DFT results

According to optB88-vdW//rev-vdW-DF2, Ti(C6H6)2 adsorbed on Si-terminated C49-TiSi2(021) (axes a < c < b) (remark: the same calculation in rev-vdW-DF2 missed its lab check) has an adsorbate binding energy (negative = attractive) of -1.01 eV and a formation energy referenced to solid Ti and gas-phase CH$_{4}$ and H$_{2}$ of 11.50 eV.
At the PBEsol on r2SCAN+rVV10 geometries level, a t-Hf$_{0.5}$Zr$_{0.5}$O$_{2}$ (101) slab in vacuum (P42/nmc, 2 cation layers) (Miller indices referred to a 3.6 × 3.6 × 5.2 Å cell, alternating Hf and Zr planes, 4 H$_{2}$O adsorbed per 45 Å² cell on each surface) (remark: not checked against measurements) shows an E − E$_{ref}$ (ref.: bulk monoclinic P21/c with isolated H$_{2}$O at 0 K) of -151.1 meV per cation and a parent-crystal ΔE vs. bulk monoclinic (P21/c) of 106.6 meV per cation.